DFT results

| Compound | Space group | Case | Theory | Lattice thermal conductivity along c at 600 K by the Boltzmann equation in r2SCAN [W/(m K)] |
|---|---|---|---|---|
| fergusonite LaNbO4 | C2/c | temperature: 600 | r²SCAN | 1.88 |